According to PET-OMAD-S+D3(BJ) (machine-learned potential), SnSi₅C₆ in P31m (remark: without LO-TO splitting) has a highest-frequency Γ mode without LO–TO splitting of 878 cm⁻¹.